Simulation summary

r2SCAN+rVV10 predicts that a (0001)-oriented CsScHf₃Se₈ surface in P3̄m1, trigonal has an IP of 3.56 eV.